HSEsol gives NiIr2Cu3 (Pmmm) a theoretical VBM–CBM gap of 0.00 eV.

PET-OMat-S+D3(BJ) (machine-learned potential) predicts that Cl6PtS2 (P-1) (external pressure of 2 GPa) has a mean atomic volume of 22.5 Å³/atom.

r2SCAN predicts that AuPdS4V2 (P312) (under uniaxial strain of -0.5% in the [0001] direction) has a cell parameter a of 5.495 Å, a unit-cell parameter c of 14.98 Å, a volumetric mass density of 6.785 g/cm3, a nearest-neighbor distance averaged over all atoms of 2.310 Å, a shortest bond length from V to its first coordination sphere of 2.324 Å and a d_max from V to its first coordination shell of 2.337 Å.

PBEsol gives CuV2 (Fmmm) (+0.8% (001) biaxial strain) a mean atomic volume of 12.5 Å³/atom.

optB88-vdW gives Al2Cu2IrMo (Fmm2) a N(E) within ~0.2 eV of EF of 0.606 states/eV per atom.

r2SCAN predicts that Ga5Ru6Sn (Cmmm) has a N(E) within ~0.4 eV of EF of 0.719 states/eV per atom.

rVV10 gives ordered ZrS0.2Se1.8 (P3m1) (external pressure of 1.5 GPa) a mean atomic volume of 24.8 Å³/atom.

HSE06 predicts that ordered In0.125Al0.875As0.875P0.125 (Cm) (external pressure of 8 GPa) has a theoretical VBM–CBM gap of 1.82 eV.

PBEsol gives Hf3Zr2N4 (C2/m) (+2.4% biaxial strain in the (001) plane) a N(E) within ~0.2 eV of EF of 0.424 states/eV per atom, an energy relative to the unstrained structure of 18.88 meV/atom and a mean in-plane normal stress in the tension-positive convention of 9.484 GPa.

PET-OMat-S+D3(BJ) (machine-learned potential) gives C4H4I2ZnN2 (Imma) (external pressure of 3 GPa) a mean atomic volume of 12.8 Å³/atom.

PBEsol gives L10 FeGaNi2 a N(E) within ~0.2 eV of EF of 0.810 states/eV per atom, a Fermi-surface average of vF of 2.890 10⁵ m/s, a spin polarization near the Fermi level of -55.12 %, a maximum atom-resolved spin moment of 2.568 μB, a magnetocrystalline anisotropy K per atom (K > 0 for an easy axis) of 0.020 meV/atom and a magneto-crystalline anisotropy energy (MAE) per volume (positive values favour an easy axis) of 0.282 MJ/m³.

r2SCAN gives Ag3CrF7 (Cm) (in the unit cell of Ag3TiF7) a magnetic moment per atom of 0.18 μB per atom.

r2SCAN gives SeTe5Zn6 (C2/m) a ΔHf of -0.27 eV per atom.

r2SCAN predicts that CrCs2F6Tl (Fm-3m) has a bulk modulus B of 42 GPa.

rev-vdW-DF2 gives ordered GeSe0.5Te0.5 (Pmn2_1) a mean atomic volume of 26.1 Å³/atom.

r2SCAN gives Al4GaNP4 (Imm2) (-2% uniaxial strain along [001]) a cell parameter a of 3.763 Å, a b of 18.89 Å, a unit-cell parameter c of 5.092 Å, a volumetric mass density of 2.895 g/cm3, a nearest-neighbor distance averaged over all atoms of 2.183 Å and a shortest bond length from Ga to its first coordination sphere of 2.169 Å.

HSE06 predicts that Ba3CoCu2La6 (P-31m) (P-31m ordering, 67% unlike pairs) has a theoretical VBM–CBM gap of 0.00 eV.

OFR2 predicts that Cd2N4NbW (P-6m2) (external pressure of 10 GPa) has a N(E) within ~0.2 eV of EF of 0.346 states/eV per atom.

SevenNet-l3i5 (machine-learned potential) predicts that CoGaGeSc2 (C2/m) has a mean atomic volume of 17.4 Å³/atom.

HSEsol+SOC gives Al2GaMg2 (P2/m) a mean atomic volume of 18.5 Å³/atom.

PET-OMat-S+D3(BJ) (machine-learned potential) predicts that Se (C2221) (+0.5% uniaxial strain along [100]) (remark: doubtful: it relaxed to a cell whose proportions differ from the given one's by over 8%) has an energy relative to the unstrained structure of 0.215 meV/atom and a σ_uniaxial (tensile > 0) of 0.387 GPa.

r2SCAN+D3(BJ) gives Ta2ReS3Se3 (Cm) a N(E) within ~0.2 eV of EF of 0.345 states/eV per atom.

PET-MAD-S 1.6 (machine-learned potential) gives AlCd2NS2 (Cmc2_1) a lowest zone-center optical phonon frequency (negative if imaginary) of 53.92 cm⁻¹.

r2SCAN predicts that Co7Ti (P-6m2) (+0.75% (0001) biaxial strain) (remark: doubtful) has a N(E) within ~0.2 eV of EF of 0.903 states/eV per atom, a spin polarization near the Fermi level of -70.96 %, a maximum atom-resolved spin moment of 1.855 μB, an energy relative to the unstrained structure of 1.279 meV/atom and a mean in-plane normal stress in the tension-positive convention of 2.787 GPa.